According to r2SCAN+rVV10, rhombohedral Pd4Ga3Si [R3] has a density of 9.55 g/cm³, an energy above competing phases of 6 meV/atom, a cohesive energy of 4.58 eV/atom and a states at Fermi level of 0.19 per eV per atom.
At the rev-vdW-DF2 level, tetragonal CsNa2BAs2 [I4/mmm] shows a computed band gap of 1.63 eV.
According to r2SCAN+rVV10, rhombohedral Rb2Na2BaP2 [R-3m] has a formation energy of -0.60 eV per atom.
According to r2SCAN meta-GGA, RbSeO2F [P212121] has a magnetic moment of 0.00 μB per atom.
At the r2SCAN meta-GGA level, V2GaC [P63/mmc] shows a resistivity at 300 K of a square wire 8 nm wide in r2SCAN of 26.8 μΩ cm.
At the HSE06 hybrid DFT level, orthorhombic BiGaO3 [Cmc21] (spin polarization neglected) shows a volume of 15.4 Å³ per atom.
According to a switching path (energies and Berry phases in r2SCAN), orthorhombic BaSrNb2O7 [Cmc21] has an ideal switching field of 3.2 MV/cm.
According to r2SCAN+rVV10, monoclinic Sr5Cd2Se7 [C2/m] has a volume of 28.1 Å³ per atom.
At the HSE06 hybrid DFT level, rhombohedral GaCr3S6 [R3] shows a computed least direct gap of 1.94 eV.
At the r2SCAN, calibrated level, Sn3IrPO4 [R3] (element: Sn) shows an isomer shift of ¹¹⁹Sn of 2.58 mm/s.
According to rev-vdW-DF2, tetragonal barium tetrafluorostannate [P4/nmm] has a formation energy of -3.23 eV per atom.
According to r2SCAN meta-GGA, orthorhombic Rb7CaLu6F27 [Immm] has a formation energy of -3.88 eV per atom.